Computed values

formula & space group & case & method & remark & magnetic moment per atom [μB/atom] \\
\hline
Co3 Mo1 & P6₃/mmc & lattice parameters set to Co₃Ni values & TPSS & - & 0.24 \\
Mn1 Ni5 & P6̄2m & biaxially strained by -0.75% in the (0001) plane & HSE06 & - & 1.32 \\
Cr2 Mn1 Se6 Sn1 & R3 & lattice parameters set to MnCr₂GeSe₆ values & r2SCAN & - & 1.10 \\
As2 Cr1 Se6 & R3 & biaxially strained by +2.4% in the (0001) plane & LDA & doubtful: the run may have ended in a false, metastable or unconverged electronic or spin state & 0.00 \\